| Compound | Symmetry | System | Method | Calculated band gap [eV] | measured |
|---|---|---|---|---|---|
| orthorhombic SiTe | Cmc2_1 | -3% (010) biaxial strain, out-of-plane dimension fixed | HLE17 | 0.63 | unstrained SiTe (amorphous): optical gap 1.24 eV (mobility edge to mobility edge transition, pump-probe reflectivity) |
| trigonal BaLaCd2Sn2 | P-3m1 | - | HSE06 | 0.00 | - |
| monoclinic MgWS4 | C2/c | - | HSE12 | 1.53 | - |
| CaNiPb | P4/nmm | - | PBEsol | 0.00 | - |